Simulation summary

* amorphous 2:1:1 indium-gallium-zinc oxide, In atom (with a share of the trapped electrons; neighbours O at 2.15, 2.19, 2.23, 2.36 and 2.64 Å; nearest metal In at 3.07 Å; 3.87 Å from the defect) at interstitial H (charge -1; as a hydroxyl; nearest metals Ga at 2.5 Å, Ga at 2.6 Å, In at 2.8 Å, Ga at 3.1 Å and Ga at 3.1 Å): HSE06 ΔSCF on r2SCAN geometries (remark: not checked against measurements; a learned potential made the glass; it may ionize in a larger cell; metals trap two of the electrons, and in HSE06 such forms are almost never as stable as charge +1; includes a lasting rearrangement of the glass; without the cell's charged background, about 0.2 eV higher per unit of positive charge) core-level In 3d binding-energy shift (relative to its element's mean in the defect-free film) -0.50 eV
* InGaZnO4 in a low-density amorphous state at 5.53 g/cm³, In atom (neighbours O at 2.05, 2.13, 2.16, 2.17 and 2.31 Å; nearest metal Ga at 3.10 Å; 2.26 Å from the defect) at an O vacancy (charge +2; the missing O was bonded to 2 In and 2 Ga; nearest metals In at 2.3 Å, Ga at 2.5 Å, In at 2.6 Å, Ga at 3.0 Å and Ga at 3.3 Å): HSE06 ΔSCF on r2SCAN geometries (remark: not checked against measurements; a learned potential made the glass; without the cell's charged background, about 0.2 eV higher per unit of positive charge) core-level In 3d binding-energy shift (relative to its element's mean in the defect-free film) 0.57 eV
* In2O3 in the amorphous state, nearest metal to an H on metal at an O vacancy holding two H (charge 0): LAK ΔSCF on r2SCAN geometries (remark: not checked against measurements; a learned potential made the glass; some sites aren't minima in HSE06; some sites include a lasting rearrangement of the glass) core-level In 3d binding-energy shift (relative to its element's mean in the defect-free film, mean over 8 sites where that is In) 0.20 eV, core-level In 3d binding-energy shift (relative to its element's mean in the defect-free film, lowest of 8 sites where that is In) -0.32 eV, core-level In 3d binding-energy shift (relative to its element's mean in the defect-free film, highest of 8 sites where that is In) 0.57 eV, scatter (1σ) of the core-level In 3d binding-energy shift (over 8 sites where that is In) 0.29 eV